Computed values

Formula  Case  Functional  Remark  Result
O vacancy with added 2 H near the interface of SiO2 on 4H-SiC(11-20)  0.6 Å deep in a-SiO2, measured from interface 1  HSE06 hybrid DFT  one site in one model  total spin magnetization in charge state -1 1 μ_B; maximum Hirshfeld spin moment on a single atom (Si), charge state -1 0.44 μ_B
Si dangling bond with three N back-bonds and added NH2 near the Si3N4 interface on the polar faces of Al0.25Ga0.75N  depth 1.0 Å in a-Si3N4 from interface 2 with the N face (000-1) of Al0.25Ga0.75N  HSE06 hybrid DFT  one site in one model  total spin magnetization in charge state 0 0.00 μ_B
O-vacancy complex with 2 N in place of 2 neighboring O, near the interface between amorphous Al2O3 and the amorphous SiO2 beneath it  1.2 Å deep in a-Al2O3, measured from interface 1  HSE06 hybrid DFT  one site in one model  total spin magnetization in charge state -1 1 μ_B; maximum Hirshfeld spin moment on a single atom (Al), charge state -1 0.40 μ_B
N vacancy near the interface of SiO2 on the polar faces of Al0.25Ga0.75N  0.7 Å into the Al0.25Ga0.75N from interface 2, the N face, (000-1), of Al0.25Ga0.75N against SiO2, at a site bonded to 1 Al + 2 Ga + 1 Si  HSE06 hybrid DFT  one site in one model; the defect moves or rebonds away from this site  total spin magnetization in charge state 0 1 μ_B; shortest interatomic distance across the vacant site, Al-Ga, for charge state q = 0 3.21 Å; maximum Hirshfeld spin moment on a single atom (Si), charge state 0 0.56 μ_B
interstitial O near the interface of amorphous HfO2 on amorphous InGaZnO4  1.1 Å into the amorphous InGaZnO4 from interface 1, bonded to 1 Hf + 1 O + 1 Zn at charge +2, bonded to 2 In + 1 Zn at charge -2  HSE06 hybrid DFT  one site in one model; the defect moves or rebonds away from this site  total spin magnetization in charge state -1 1 μ_B; shortest bond length of the O atom, to Zn, charge state -1 1.990 Å; q_IAO(O), charge state -1 -0.63 e; maximum Hirshfeld spin moment on a single atom (O), charge state -1 0.75 μ_B
interstitial-type O defect near the boundary of non-crystalline HfO2 on non-crystalline SiO2  d = 5.3 Å from interface 1 into a-HfO2, bonding: 2 O (q = +2), 3 Hf (q = -2)  HSE06 hybrid DFT  one site in one model  total spin magnetization in charge state -1 1 μ_B; shortest bond length of the O atom, to Hf, charge state -1 2.103 Å; q_IAO(O), charge state -1 -0.61 e; maximum Hirshfeld spin moment on a single atom (O), charge state -1 0.49 μ_B
Ga_Si defect near the interface between amorphous SiO2 and the amorphous InGaZnO4 beneath it  at a depth of 0.3 Å in amorphous SiO2 from interface 2, 4-fold coordinated by O  HSE06 hybrid DFT  one site in one model  total spin magnetization in charge state +1 0.00 μ_B; shortest bond length of the Ga atom, to O, charge state +1 1.741 Å; q_IAO(Ga), charge state +1 1.17 e
Si dangling bond (backed by three Si) with N in place of the Si near the interface of SiO2 on Si0.75Ge0.25(001) strained to Si  d_int = 0.8 Å (in Si0.75Ge0.25, from interface #2)  HSE06 hybrid DFT  one site in one model  total spin magnetization in charge state -1 1 μ_B; shortest bond length of the N atom, to Si, charge state -1 1.838 Å; q_IAO(N), charge state -1 -0.99 e; maximum Hirshfeld spin moment on a single atom (Si), charge state -1 0.15 μ_B
an O vacancy with added F near the interface of Al2O3 on In0.5Ga0.5As(110)  0.3 Å into the amorphous Al2O3 from interface 1, the upper (110) face of In0.5Ga0.5As against Al2O3  HSE06 hybrid DFT  one site in one model  total spin magnetization in charge state 0 1 μ_B; shortest bond length of the F atom, to Al, charge state 0 1.775 Å; q_IAO(F), charge state 0 -0.48 e; maximum Hirshfeld spin moment on a single atom (Ga), charge state 0 0.24 μ_B
interstitial O near the Al2O3/Al0.25Ga0.75N(0001) interface  0.5 Å into the Al0.25Ga0.75N from interface 1, the Ga face, (0001), of Al0.25Ga0.75N against Al2O3, bonded to 1 Al + 3 Ga at charge +2, bonded to 1 Al + 2 Ga at charge -2  HSE06 hybrid DFT  one site in one model; the defect moves or rebonds away from this site; its depth differs with its charge  total spin magnetization in charge state -2 0.00 μ_B; shortest bond length of the O atom, to Al, charge state -2 1.779 Å; q_IAO(O), charge state -2 -0.80 e
interstitial O near the interface of amorphous ZrO2 on amorphous Al2O3  0.9 Å into the amorphous Al2O3 from interface 1, bonded to 2 Al + 1 Zr at charge +2, bonded to 3 Al at charge -2  HSE06 hybrid DFT  one site in one model; its depth differs with its charge  total spin magnetization in charge state -1 1 μ_B; shortest bond length of the O atom, to Al, charge state -1 1.817 Å; q_IAO(O), charge state -1 -0.91 e; maximum Hirshfeld spin moment on a single atom (O), charge state -1 0.60 μ_B
nitrogen-vacancy–fluorine complex near the interface of Al2O3-capped GaN(0001)  depth 6.2 Å in the GaN, N-polar (000-1) face against Al2O3, interface 2  HSE06 hybrid DFT  one site in one model  total spin magnetization in charge state +1 1 μ_B; shortest bond length of the F atom, to Ga, charge state +1 2.026 Å; q_IAO(F), charge state +1 -0.42 e; maximum Hirshfeld spin moment on a single atom (Ga), charge state +1 0.34 μ_B
an O vacancy near the interface of orthorhombic Hf0.5Zr0.5O2(100) on amorphous Al2O3  5.9 Å into the orthorhombic Hf0.5Zr0.5O2 from interface 1, at a site bonded to 1 Hf + 2 Zr  HSE06 hybrid DFT  one site in one model  total spin magnetization in charge state -2 0.00 μ_B; shortest interatomic distance across the vacant site, Zr-Hf, for charge state q = -2 3.08 Å
Zn_Al defect near the interface between amorphous Al2O3 and the amorphous InGaZnO4 beneath it  at a depth of 0.9 Å in amorphous Al2O3 from interface 1, 4-fold coordinated by O  HSE06 hybrid DFT  one site in one model  total spin magnetization in charge state 0 1 μ_B; shortest bond length of the Zn atom, to O, charge state 0 1.897 Å; q_IAO(Zn), charge state 0 1.56 e; maximum Hirshfeld spin moment on a single atom (O), charge state 0 0.45 μ_B
N on Si's site with added H near the interface of pseudomorphic Si0.75Ge0.25 on Si(001)  distance from interface 1 into the Si: 0.3 Å  HSE06 hybrid DFT  one site in one model  total spin magnetization in charge state 0 0.00 μ_B
amorphous Al2O3/bixbyite In2O3(001) heterostructure containing a near-interface C_O center with extra H  0.4 Å deep in a-Al2O3, measured from interface 1  HSE06 hybrid DFT  one site in one model  total spin magnetization in charge state -1 0.00 μ_B